| Compound | Symmetry | Case | Method | Remark | Result |
|---|---|---|---|---|---|
| aqueous cleavage of the Hf-N bond of Hf(NH2)3-NHHf(NH2)3 (a cluster model of a nitrogen-rich nitride of Hf) by HF2⁻ | - | 3 additional explicit water molecules, 1 M etchant, alternative to the lowest pathway found, incoming group binds to the metal first | ωB97M-V/SMD//B3LYP-D4 | this method missed its lab check; the metal has fewer neighbors than in many solids, so may react far more easily than its film; the metal may hold too few waters; ωB97M-V's barriers on metals are below measured ones; forms with a further bridge, which can be much lower, were left out | Gibbs energy barrier at 25 °C (largest rise from the reactants or any minimum reached first) 53.5 kJ/mol |
| tetragonal Ti2N | P42/mnm | Br interstitial migration | r2SCAN+rVV10 on rescaled r2SCAN geometries | not checked against measurements; the small cell strains the saddle, raising its energy | migration barrier for diffusion along [001] (without zero-point energy) 0.09 eV; migration barrier for diffusion along [001] (with zero-point energy from r2SCAN) 0.08 eV |
| cubic C | Fd-3m | Re_C, total spin moment of 2 μB in the +1 charge state and 1 μB in the 0 charge state | HISS | such values missed their lab check | emission width at 0 K (electron capture at charge +1) 0.14 eV; emission width at 0 K (hole capture at charge 0) 0.13 eV |
| reaction Mo((CH3)3CN)2(N(CH3)2)2* → Mo((CH3)3CN)2(CH3NCH2)(N(CH3)2)* + H* on Si-terminated tetragonal MoSi2(112) precovered with 4.8 CH3 per nm² | - | surface cell area 1.65 nm² | harmonic transition-state theory on r2SCAN+rVV10//rev-vdW-DF2 | the same calculation in rev-vdW-DF2 missed its lab check on clean surfaces' barriers; the barrier may be too high, as the path starts above the reactants' lowest state; the surface itself rearranges; the layer rearranges into a higher form than its reference, and a lower one may exist; may be too fast, as any rise to the separated fragments isn't counted | log10 of the forward rate constant in s⁻¹ (200 °C) -8.5; log10 of the forward rate constant in s⁻¹ (300 °C) -4.9; log10 of the forward rate constant in s⁻¹ (400 °C) -2.5; log10 of the reaction probability per collision from the gas (300 °C, if the layer doesn't block it) -18.4 |
| wurtzite AlN | P63mc | Si on Al's site next to Zr on Al's site, charge 0, spin 1, about C1 symmetry, nucleus: N with 1 Si at 1.71 Å, 2 Al at 1.86 to 1.92 Å and 1 Zr at 2.18 Å, 2.18 Å from the atom with the most spin | hybrid DFT (HSE06) | the sign means little, as η is near 1 | quadrupole coupling eQVzz/h of ¹⁴N -1.11 MHz; field-gradient asymmetry η 0.98 |
| CaF2 | Fm-3m | Re on Ca's site | r2SCAN with HSE06 band edges | - | zero phonon line (electron capture at charge +2) 5.03 eV; relaxation energy (electron capture at charge +2) 1.33 eV; mean phonon energy (electron capture at charge +2) 61 meV; lower bound on the Huang Rhys factor (electron capture at charge +2) 21.8; classical barrier to nonradiative capture (electron capture at charge +2) 2.58 eV; emission width at 300 K (electron capture at charge +2) 0.74 eV |
| otherwise hydrogen-covered silicon (110) face | - | band of the Si-H stretch of SiH bonded to three Si (one mode per cell) at the reacting site after the step Ge2H6(g) → Ge2H5* + H* (at two bonded surface atoms (bare Si and bare Si)), cell area 1.3 nm² | r2SCAN+rVV10 | not checked against measurements; the product may have lower forms | infrared intensity (per cell, field normal to the surface) 8.3 km/mol |
| α-quartz SiO2 | P3221 | O_i-Zr_Si complex, charge +1, spin 1/2, about C1 symmetry, nucleus: O with 1 O at 1.31 Å and 1 Zr at 2.32 Å, part of the defect and with the most spin | r2SCAN on HSE06 geometries | in a test radical the isotropic part was over 25% off the all-electron value | isotropic ¹⁷O hyperfine coupling a -80.6 MHz; axial ¹⁷O hyperfine coupling b (A∥ = a + 2b) -108 MHz |
| amorphous ternary oxide containing indium and gallium in a mole ratio of 1 to 1 | - | O atom (bonded to 2 In and 2 Ga; 2.52 Å from the defect) at an O vacancy holding two H (charge +2; as one H on metal and a hydroxyl; the missing O was bonded to 3 In and 1 Ga; nearest metals In at 2.0 Å, In at 2.2 Å, Ga at 2.4 Å, In at 2.8 Å and In at 3.8 Å) | LAK on r2SCAN geometries | such values missed their lab check; a learned potential made the glass | quadrupole coupling C_Q of ¹⁷O -2.94 MHz |
| interface between Si4O5N2 and Si(001) | - | Si dangling bond (backed by three Si, a centre of the Pb family) with added O near the interface, 0.9 Å from interface 1 on the Si side | DFT (r2SCAN) | one site in one model; shallow levels aren't counted; a lower structure may be missing; the passivant also bonds to other atoms; its rebonding leaves an atom further out short of a bond | stable charge across the gap of Si 0.00 e |
| Br-terminated Ge(100)-(2×1), one Br per dimer atom | - | etch step (*Ge)2(*GeBr)GeBr + Cl(g) → (*Ge)2GeBrCl + *GeBr• (Cl• breaking the Ge-Ge dimer bond), 1.28 nm² surface cell | HSE06-D3(BJ)//r2SCAN+rVV10 | this method missed its lab check on barriers; a barrierless path may exist; semilocal DFT tends to lower or remove radicals' barriers | reverse barrier 0.17 eV |
| silylation channel of the gas-phase RuCl4 + SiH2Cl2 reaction leading to Ru(SiHCl2)Cl3 + HCl | - | - | transition-state theory with Eckart tunneling on ωB97M-V//ωB97X-D3(BJ) | not checked against measurements; a ground state's spin is unsure; part of the path wasn't followed, so the barrier may be higher; needs a change of spin, so may be far slower; a path in another spin may be far faster | log10 of the rate constant in cm³ molecule⁻¹ s⁻¹ (100 °C, singlet path, high-pressure limit) -26.7; log10 of the rate constant in cm³ molecule⁻¹ s⁻¹ (200 °C, singlet path, high-pressure limit) -24.1; log10 of the rate constant in cm³ molecule⁻¹ s⁻¹ (300 °C, singlet path, high-pressure limit) -22.3; log10 of the rate constant in cm³ molecule⁻¹ s⁻¹ (400 °C, singlet path, high-pressure limit) -21.0 |
| rearranged form of fluorinated monoclinic HfO2(-111), with F, then modified (O replaced by 2 F: 0.8 per nm²) | - | recoil ejection of HfF3 from the surface, center-of-mass impulse on HfF3 along the outward normal, with its Hf atom 1.07 Å below the highest atom and 3 Hf-F bonds to the substrate, cell area 1.31 nm², T = 0 K | DFT (r2SCAN) | - | mean length of its Hf-F bonds to the surface (before the kick) 2.20 Å; mean Hf-F bond length within the group (before the kick) 1.88 Å; total Bader charge of the group (before the kick) 0.76 e; Bader charge of the kicked Hf (before the kick) 2.75 e; mean Bader charge of the F bonded to it (before the kick) -0.74 e |
| cyclo[C(CH3)CH2CH2CH2CH]* → cyclo[C(CH3)CH2CH2CHCH]* + H* on Ir(100) | - | - | harmonic transition-state theory on RPBE//rev-vdW-DF2 | - | log10 of the forward rate constant in s⁻¹ (200 °C) 8.8; log10 of the forward rate constant in s⁻¹ (300 °C) 9.5; log10 of the forward rate constant in s⁻¹ (400 °C) 10.1; log10 of the backward rate constant in s⁻¹ (300 °C, per site at unit coverages) 6.1; log10 of the reaction probability per collision from the gas (300 °C) -6.8 |
| Ga2O3 (amorphous) | - | Ga atom (bonded to 5 O; 2.24 Å from the defect) at an O vacancy (charge +2; the missing O was bonded to 3 Ga; nearest metals Ga at 1.6 Å, Ga at 2.1 Å, Ga at 2.2 Å, Ga at 3.1 Å and Ga at 3.3 Å) | HSE06 on r2SCAN geometries | such values missed their lab check; a learned potential made the glass; includes a lasting rearrangement of the glass | quadrupole coupling C_Q of ⁷¹Ga 14.1 MHz |
| reaction Co(Me-amd)2(g) + 5/7 Si2H6(g) → Co(s) + 10/7 [CH3][N]1[SiH]2[N]([CH3])[C]12[CH3](g) + 8/7 CH2NH(g) + 8/7 CH4(g) | - | Me-amd: N,N'-dimethylacetamidinate | rev-vdW-DF2 | this method missed its lab check, putting depositions too far uphill | electronic reaction energy -0.30 eV; reaction free energy with each gas at 1 bar (200 °C) -1.62 eV; reaction free energy with each gas at 1 bar (300 °C) -1.90 eV; reaction free energy with each gas at 1 bar (400 °C) -2.18 eV |